Task: estimate the HSE06 hybrid DFT result for the (100) face of SrCaTi2O6 (space group I-42m) (8.1-Å-thick slab).
Answer: E_vac − E_CBM 3.21 eV

Q: What does HSE06 hybrid DFT give for Fr2Pd3Te4 (space group Fmmm)?
A: The computed bandgap energy is 1.28 eV.